First-principles data

formula & symmetry & theory & result \\
\hline
La-Ir-Zn compound La₆IrZn₅ & Cmmm & DFT-r2SCAN & interband part of Im ε(ω) at a photon energy of 3 eV 9.2; interband part of Im ε(ω) at a photon energy of 5 eV 7.5 \\
strontium copper silicide SrCu₉Si₂ & I4₁/amd & DFT-r2SCAN & interband part of Im ε(ω) at a photon energy of 0.5 eV 121; interband part of Im ε(ω) at a photon energy of 0.75 eV 74; interband part of Im ε(ω) at a photon energy of 1 eV 45; interband part of Im ε(ω) at a photon energy of 1.25 eV 25; interband part of Im ε(ω) at a photon energy of 1.5 eV 16; interband part of Im ε(ω) at a photon energy of 2 eV 10 \\
Mg-Rh-Zn compound Mg₂Rh₃Zn & Cmmm & DFT-r2SCAN & interband part of Im ε(ω) at a photon energy of 0.5 eV 54; interband part of Im ε(ω) at a photon energy of 0.75 eV 23; interband part of Im ε(ω) at a photon energy of 1 eV 15; interband part of Im ε(ω) at a photon energy of 1.25 eV 13; interband part of Im ε(ω) at a photon energy of 1.5 eV 11; interband part of Im ε(ω) at a photon energy of 2 eV 10 \\
AuSbTe₂ & R-3m & r²SCAN+rVV10 & interband part of Im ε(ω) at a photon energy of 0.5 eV 21; interband part of Im ε(ω) at a photon energy of 0.75 eV 75; interband part of Im ε(ω) at a photon energy of 1 eV 46; interband part of Im ε(ω) at a photon energy of 1.25 eV 74; interband part of Im ε(ω) at a photon energy of 1.5 eV 72; interband part of Im ε(ω) at a photon energy of 2 eV 33 \\
Sr-Ag-Zn compound Sr₂AgZn₇ & P-4m2 & DFT-r2SCAN & interband part of Im ε(ω) at a photon energy of 0.5 eV 87; interband part of Im ε(ω) at a photon energy of 0.75 eV 46; interband part of Im ε(ω) at a photon energy of 1 eV 32; interband part of Im ε(ω) at a photon energy of 1.25 eV 25; interband part of Im ε(ω) at a photon energy of 1.5 eV 22; interband part of Im ε(ω) at a photon energy of 2 eV 11 \\
Y2Rh3IrGe4 & P-4m2 & DFT-r2SCAN & interband part of Im ε(ω) at a photon energy of 3 eV 10; interband part of Im ε(ω) at a photon energy of 5 eV 8.7 \\
SnGe₄Se₅ & C2/m & DFT-r2SCAN & interband part of Im ε(ω) at a photon energy of 3 eV 23; interband part of Im ε(ω) at a photon energy of 5 eV 3.6 \\
Sc6Si2BiSe3 & C2/m & DFT-r2SCAN & interband part of Im ε(ω) at a photon energy of 3 eV 10; interband part of Im ε(ω) at a photon energy of 5 eV 8.5 \\
La-Mg-Rh compound La₂MgRh₂ & Immm & DFT-r2SCAN & interband part of Im ε(ω) at a photon energy of 0.5 eV 42; interband part of Im ε(ω) at a photon energy of 0.75 eV 35; interband part of Im ε(ω) at a photon energy of 1 eV 26; interband part of Im ε(ω) at a photon energy of 1.25 eV 18; interband part of Im ε(ω) at a photon energy of 1.5 eV 18; interband part of Im ε(ω) at a photon energy of 2 eV 16 \\
Ti2CoB2 & P4/mbm & DFT-r2SCAN & interband part of Im ε(ω) at a photon energy of 3 eV 18; interband part of Im ε(ω) at a photon energy of 5 eV 11 \\
tantalum platinum selenide Ta₂PtSe₆ & C2/m & r²SCAN+rVV10 & interband part of Im ε(ω) at a photon energy of 3 eV 9.8; interband part of Im ε(ω) at a photon energy of 5 eV 11 \\
Sr-Ag-In compound Sr₃Ag₄In₄ & Immm & DFT-r2SCAN & interband part of Im ε(ω) at a photon energy of 0.5 eV 69; interband part of Im ε(ω) at a photon energy of 0.75 eV 38; interband part of Im ε(ω) at a photon energy of 1 eV 33; interband part of Im ε(ω) at a photon energy of 1.25 eV 24; interband part of Im ε(ω) at a photon energy of 1.5 eV 17; interband part of Im ε(ω) at a photon energy of 2 eV 15 \\